Calculated properties

HSE06+D3 gives Mg2PtSi [P6_3/mmc, no. 194] a calculated band gap of 0.00 eV. DFT (r2SCAN) predicts that Li4C4Bi [P3m1, no. 156] has an energy of formation of -0.23 eV/atom. DFT (r2SCAN) predicts that AgGaSi2As4 [I-42m, no. 121] has an energy of formation of -0.09 eV/atom. DFT (r2SCAN) predicts that the (011) surface of La3CrS6 [Pnnm] has an ionization energy of 4.97 eV. r²SCAN, quasi-harmonic to first order predicts that GaTi3N2 [P6_3/mmc, no. 194] has a mean linear thermal expansion at 300 K by r2SCAN of 8.0 10⁻⁶/K, a mean linear thermal expansion from 300 to 1000 K by r2SCAN of 9.3 10⁻⁶/K, a mean Grüneisen parameter at 300 K by r2SCAN of 1.62 and a thermal pressure coefficient at 300 K by r2SCAN of 4.56 MPa/K. DFT (r2SCAN) predicts that a (201) slab of Zr3TaC4 [Cmmm, no. 65] has a work function of 3.53 eV. DFT (r2SCAN) predicts that AgSi2As3 [Imm2, no. 44] has a bulk modulus of 73 GPa. optB86b-vdW gives MoTeSe [P6_3mc, no. 186] an energy of formation of -0.45 eV/atom. DFT (r2SCAN) predicts that Ta3WO [P4/mmm, no. 123] has an energy of formation of -0.65 eV/atom. DFT (r2SCAN) gives Nd2PdPtO5 [Pna2_1, no. 33] a shear modulus of 32 GPa and a Young's modulus of 86 GPa. DD-r²SCANH with spin-orbit coupling gives TeS [P3_221, no. 154] an excess of the least direct gap over the band gap by DD-r2SCANH of 0.30 eV. time-dependent LDA predicts that VP2 [C2/m] has a main peak of electron energy loss by TDDFT of 21.9 eV. hybrid DFT (HSE06) gives MgIn2SnO6 [R3, no. 146] a calculated least direct gap of 3.68 eV, a density of 6.52 g/cm³ and an energy above competing phases of 29 meV/atom. hybrid DFT (HSE06) predicts that SnTa2O6 [P-31m] has a calculated band gap of 2.83 eV. r²SCAN+U gives Na4GaVO4 [R-3m, no. 166] a volume of 13.8 Å³/atom. DFT (r2SCAN) predicts that manganese difluoride (MnF2) [Pa-3, no. 205] has a net moment of 0.00 μB/atom. DFT (r2SCAN) predicts that Os8Al4Ge3Si6 [C2/c, no. 15] has an energy of formation of -0.40 eV/atom. DFT (r2SCAN) gives ordered Hf0.5Ti0.5Pt3 [P6_3/mmc, no. 194] a calculated band gap of 0.00 eV. DFT (r2SCAN) gives a (101) slab of lithium chromium oxide (LiCrO2) [Pnma, no. 62] a surface energy of 1.19 J/m2. r²SCAN+rVV10 gives Ba2AuP [Pmc2_1, no. 26] a volume of 31.2 Å³/atom. DFT (r2SCAN) gives Nb4C3O2 [P-3m1, no. 164] a shear modulus of 63 GPa and a Young's modulus of 157 GPa. r²SCAN, at 300 K with vibrations gives ZrFe5 [F-43m] a volume at 300 K with vibrations by r2SCAN of 13.68 Å³ per atom. r²SCAN+rVV10 gives NaSi3As3 [Pbam, no. 55] a bulk modulus of 35 GPa. DFT (r2SCAN) predicts that the (110) surface of IrAlSi [Cmce] has a work function of 4.51 eV. Boltzmann equation in r²SCAN+U predicts that copper titanate (CuTiO3) [P-1, no. 2] has a share of the lattice thermal conductivity that is tunnelling between modes at 300 K by the Boltzmann equation in r2SCAN+U of 6.55 % and a mean width of the phonons, as a share of their frequency, at 300 K by the Boltzmann equation in r2SCAN+U of 2.55 %. Boltzmann equation in PET-MAD, on a structure that the potential relaxed and DFT didn't predicts that CuPd3O4 [C222_1, no. 20] (temperature: 300) has a share of the lattice thermal conductivity that is tunnelling between modes at 300 K by the Boltzmann equation in a learned potential of 2.11 %, a share of the heat-carrying phonons' scattering that is by four-phonon collisions at 300 K by the Boltzmann equation in a learned potential of 8.4 %, a free path beyond which half of the heat is carried at 300 K by the Boltzmann equation in a learned potential of 120.1 nm, a lattice thermal conductivity along a at 300 K by the Boltzmann equation in a learned potential of 31.05 W/(m K), a lattice thermal conductivity along b at 300 K by the Boltzmann equation in a learned potential of 29.53 W/(m K) and a lattice thermal conductivity along c at 300 K by the Boltzmann equation in a learned potential of 35.37 W/(m K). MPB, on r²SCAN with the gap of HSE06 gives lead metatantalate (PbTa2O6) [C2/c, no. 15] a least pitch of two waveguides at 532 nm of 685 nm. r²SCAN+rVV10 predicts that Lu2IrIn [Fm-3m, no. 225] has an energy of formation of -0.69 eV/atom. DFT (r2SCAN) predicts that La3SbO3 [C2/c, no. 15] (temperature: 300) (remark: without scattering by electrons) has a lattice thermal conductivity in its best direction at 300 K by the Boltzmann equation in r2SCAN of 4.15 W/(m K), a mean lattice thermal conductivity with one isotope of each element at 300 K by the Boltzmann equation in r2SCAN of 3.28 W/(m K), a lattice thermal conductivity along a at 300 K by the Boltzmann equation in r2SCAN of 1.78 W/(m K), a lattice thermal conductivity along b at 300 K by the Boltzmann equation in r2SCAN of 4.10 W/(m K) and a lattice thermal conductivity along c at 300 K by the Boltzmann equation in r2SCAN of 4.15 W/(m K). r²SCAN+rVV10 gives ordered In0.25Al0.75Sb [P-43m, no. 215] a density of 4.66 g/cm³, an energy above competing phases of 6 meV/atom and a cohesive energy of 3.36 eV/atom. r²SCAN, for the best-conducting or the mean polarisation predicts that Cs8Rb3O4 [P-3m1, no. 164] has a photon energy at which transitions between bands give an ε2 of 1 for the best-conducting or the mean polarisation of 0.45 eV and an energy of the lowest plasmon for the best-conducting or the mean polarisation of 1.25 eV. Boltzmann equation in r²SCAN predicts that CuAu-ordered Ga0.5Al0.5N [P-4m2, no. 115] (temperature: 300) has a mean lattice thermal conductivity at 300 K by the Boltzmann equation in r2SCAN of 145.26 W/(m K), a lattice thermal conductivity in r2SCAN at 300 K in the worst direction of 119 W/(m K), a ratio of the best direction's lattice thermal conductivity to the worst's at 300 K by the Boltzmann equation in r2SCAN of 1.34, a mean width of the phonons, as a share of their frequency, at 300 K by the Boltzmann equation in r2SCAN of 0.30 % and a share of the lattice thermal conductivity that is tunnelling between modes at 300 K by the Boltzmann equation in r2SCAN of 0.00 %.